DFT results

We ran AM05 on RuNiSi2 in P4/mmm, No. 123 and found that its density of states within about 0.2 eV of the Fermi level is 0.341 states/eV per atom and its mean Fermi velocity is 4.778 10⁵ m/s.

When Ti2NbRu3 in P4/mmm, No. 123 is calculated with vdW-DF-cx, the density of states within about 0.2 eV of the Fermi level is 0.550 states/eV per atom.

We ran PBEsol+D3(BJ) on Li3Al2 in R-3m, No. 166 and found that its density of states within about 0.2 eV of the Fermi level is 0.188 states/eV per atom.

We ran LAK on Hg2S in Pn-3m (remark: doubtful) and found that its density of states within about 0.2 eV of the Fermi level is 0.703 states/eV per atom.

We ran r2SCAN+rVV10 on Lu (lutetium) in P6_3/mmc, No. 194 and found that its density of states within about 0.2 eV of the Fermi level is 1.639 states/eV per atom and its mean Fermi velocity is 3.071 10⁵ m/s.

When rock-salt LaP in Fm-3m is calculated with PBE+rVV10L (remark: doubtful), the density of states within about 0.2 eV of the Fermi level is 0.096 states/eV per atom.

We ran GGA-PBEsol on CsCl-type ruthenium aluminide and found that its density of states within about 0.2 eV of the Fermi level is 0.778 states/eV per atom, its mean Fermi velocity is 5.671 10⁵ m/s, its Drude plasma energy (mean over directions) is 7.873 eV and its resistivity times mean free path, ρλ (mean over directions) is 5.542 10⁻¹⁶ Ω m².

We ran PBE+D3(BJ) on CsCl-type MgAg (+3% isotropic strain within the (001) plane) and found that its density of states within about 0.2 eV of the Fermi level is 0.281 states/eV per atom, its mean Fermi velocity is 12.65 10⁵ m/s, its Drude plasma energy (mean over directions) is 8.517 eV, its Drude plasma energy (in the basal plane) is 8.536 eV, its Drude plasma energy (along c) is 8.479 eV and its resistivity times mean free path, ρλ (mean over directions) is 9.067 10⁻¹⁶ Ω m².